Calculated properties

In2TeSe (space group P-3m1, No. 164) | evGW0@r²SCAN | calculated minimum direct energy gap 1.093 eV
La2GeI2 (space group R-3m, No. 166), pressure: 4 GPa | LDA (remark: doubtful: the gap is so narrow that the bands may be crossed or inverted) | calculated minimum direct energy gap 0.097 eV